{"compound": "baddeleyite-type HfO2", "system": "S_O-Nb_Hf complex, charge +1, on the O site with 3 Hf at 2.04 to 2.14 Å, atom: Hf with 6 O at 2.03 to 2.25 Å and 1 S at 2.57 Å, 2.6 Å from the defect", "method": "r²SCAN", "Bader charge of Hf (ground state) [e]": 2.59, "change in the Bader charge of Hf (from the perfect crystal) [e]": -0.06}